{"compound": "V₃CrSe₈", "space_group": "R3̄m, rhombohedral", "system": "atomically thin sheet, thickness 1 layer", "method": "r2SCAN+rVV10", "average nearest-neighbor distance [Å]": 2.489, "distance between the outermost atomic planes [Å]": 3.061, "a [Å]": 6.841}
{"compound": "Au8Ge", "space_group": "I4/mmm", "system": "(110) surface, 12.3 Å film", "method": "r²SCAN", "average nearest-neighbor distance [Å]": 2.763, "film thickness t from the outermost nuclear positions [Å]": 10.44, "min. internuclear distance [Å]": 2.646}
{"compound": "GdNiAl", "space_group": "P-62m", "system": "(10-10) surface, 5.9 Å film", "method": "GGA-PBEsol", "average nearest-neighbor distance [Å]": 2.589, "film thickness t from the outermost nuclear positions [Å]": 4.768, "min. internuclear distance [Å]": 2.453}
{"compound": "TaNbWSi₆ (110) surface", "space_group": "Fmm2, orthorhombic", "system": "8.0 Å thick film", "method": "r²SCAN", "average nearest-neighbor distance [Å]": 2.483, "film thickness t from the outermost nuclear positions [Å]": 7.572, "min. internuclear distance [Å]": 2.318}
{"compound": "Ca2MnO4", "system": "(010) film, about 14 Å thick (on the ordered crystal's own axes), with Pb for the outermost Ca", "method": "GGA-PBEsol", "average nearest-neighbor distance [Å]": 2.012, "distance between the outermost atomic planes [Å]": 12.89, "substituent–host NN distance in the slab [Å]": 2.204}
{"compound": "Ir₄CoAl₅ (110) surface", "space_group": "P4/mmm, tetragonal", "system": "8.4 Å thick film", "method": "GGA-PBEsol", "average nearest-neighbor distance [Å]": 2.507, "film thickness t from the outermost nuclear positions [Å]": 6.594, "min. internuclear distance [Å]": 2.377}
{"compound": "MgTaRh₂ (110) surface", "space_group": "P4/mmm, tetragonal", "system": "6.4 Å thick film", "method": "GGA-PBEsol", "average nearest-neighbor distance [Å]": 2.643, "film thickness t from the outermost nuclear positions [Å]": 4.711, "min. internuclear distance [Å]": 2.545}
{"compound": "Mg₂Ga (101̄0) surface", "space_group": "P6̄2m, hexagonal", "system": "9.4 Å thick film", "method": "r²SCAN", "average nearest-neighbor distance [Å]": 2.813, "film thickness t from the outermost nuclear positions [Å]": 7.718, "min. internuclear distance [Å]": 2.755}
{"compound": "Hf₆VZn₅ (010) surface", "space_group": "Cmmm, orthorhombic", "system": "13.9 Å thick film", "method": "GGA-PBEsol", "average nearest-neighbor distance [Å]": 2.738, "film thickness t from the outermost nuclear positions [Å]": 11.63, "min. internuclear distance [Å]": 2.595}
{"compound": "BaIrGe (100) surface", "space_group": "P4/nmm, tetragonal", "system": "8.4 Å thick film", "method": "r²SCAN", "average nearest-neighbor distance [Å]": 2.663, "film thickness t from the outermost nuclear positions [Å]": 7.392, "min. internuclear distance [Å]": 2.418}
{"compound": "YScAsTe", "space_group": "R3m", "system": "(11-20) surface, 6.0 Å film", "method": "r²SCAN", "average nearest-neighbor distance [Å]": 2.717, "film thickness t from the outermost nuclear positions [Å]": 4.483, "min. internuclear distance [Å]": 2.573}
{"compound": "Fe₃Si₄ (010) surface", "space_group": "C2/m, monoclinic", "system": "9.0 Å thick film", "method": "r²SCAN", "average nearest-neighbor distance [Å]": 2.330, "film thickness t from the outermost nuclear positions [Å]": 7.494, "min. internuclear distance [Å]": 2.309}
{"compound": "SrNi₃Ge₂ (101̄0) surface", "space_group": "P6₃/mmc, hexagonal", "system": "10.4 Å thick film", "method": "r²SCAN", "average nearest-neighbor distance [Å]": 2.465, "film thickness t from the outermost nuclear positions [Å]": 9.223, "min. internuclear distance [Å]": 2.228}
{"compound": "Ta₅Cr (100) surface", "space_group": "Cmmm, orthorhombic", "system": "9.2 Å thick film", "method": "r²SCAN", "average nearest-neighbor distance [Å]": 2.685, "film thickness t from the outermost nuclear positions [Å]": 6.953, "min. internuclear distance [Å]": 2.583}
{"compound": "copper(II) tantalate (CuTa₂O₆)", "space_group": "P1̄, triclinic", "system": "(001) surface, 5.9 Å thick film", "method": "HSE", "remark": "not the ground state", "average nearest-neighbor distance [Å]": 1.842, "film thickness t from the outermost nuclear positions [Å]": 5.888, "min. internuclear distance [Å]": 1.771}
{"compound": "actinium oxybromide (AcOBr)", "space_group": "P4/nmm, tetragonal", "system": "(100) surface, 6.4 Å thick film", "method": "HSE", "average nearest-neighbor distance [Å]": 2.714, "film thickness t from the outermost nuclear positions [Å]": 4.423, "min. internuclear distance [Å]": 2.352}
{"compound": "ScZr3Ru4", "space_group": "R-3m", "system": "(10-10) surface, 6.6 Å film", "method": "r²SCAN", "average nearest-neighbor distance [Å]": 2.647, "film thickness t from the outermost nuclear positions [Å]": 5.350, "min. internuclear distance [Å]": 2.577}
{"compound": "TiW₂Mn (110) surface", "space_group": "F4̄3m, cubic", "system": "4.3 Å thick film", "method": "GGA-PBEsol", "average nearest-neighbor distance [Å]": 2.440, "film thickness t from the outermost nuclear positions [Å]": 2.282, "min. internuclear distance [Å]": 2.393}
{"compound": "In₃Se (112̄0) surface", "space_group": "R3̄m, rhombohedral", "system": "5.9 Å thick film", "method": "GGA-PBEsol", "average nearest-neighbor distance [Å]": 2.875, "film thickness t from the outermost nuclear positions [Å]": 4.054, "min. internuclear distance [Å]": 2.755}
{"compound": "BaCrS₃ (101̄0) surface", "space_group": "P6₃/mmc, hexagonal", "system": "11.4 Å thick film", "method": "GGA-PBEsol", "average nearest-neighbor distance [Å]": 2.489, "film thickness t from the outermost nuclear positions [Å]": 9.490, "min. internuclear distance [Å]": 2.309}
{"compound": "MoPd₂ (100) surface", "space_group": "Cmcm, orthorhombic", "system": "16.4 Å thick film", "method": "r²SCAN", "average nearest-neighbor distance [Å]": 2.735, "film thickness t from the outermost nuclear positions [Å]": 15.15, "min. internuclear distance [Å]": 2.722}
{"compound": "CrGaSe₃", "space_group": "P2₁/m, monoclinic", "system": "atomically thin sheet, number of layers: 2", "method": "r2SCAN+rVV10", "average nearest-neighbor distance [Å]": 2.419, "distance between the outermost atomic planes [Å]": 17.22, "average spacing between adjacent layers [Å]": 10.02}
{"compound": "Zr₄NbPd₃", "system": "(110)-cut slab, approximately 7 Å thick, with Ag on the outermost Pd sites", "method": "GGA-PBEsol", "average nearest-neighbor distance [Å]": 2.809, "distance between the outermost atomic planes [Å]": 5.184, "substituent–host NN distance in the slab [Å]": 2.893}
{"compound": "CoNi₄ (001) surface", "space_group": "I4/m, tetragonal", "system": "3.5 Å thick film", "method": "r²SCAN", "average nearest-neighbor distance [Å]": 2.374, "film thickness t from the outermost nuclear positions [Å]": 1.667, "min. internuclear distance [Å]": 2.371}